Simulation summary

Calculations on LiPdGa2 (Fm-3m) (+1.6% biaxial strain in the (001) plane) with r²SCAN yield a lowest ω_opt(Γ) (< 0 if imaginary) of 138.9 cm⁻¹.
Calculations on tetragonal hafnium oxide (+2% biaxial strain in the (110) plane) with WC yield a lowest ω_opt(Γ) (< 0 if imaginary) of 29.28 cm⁻¹.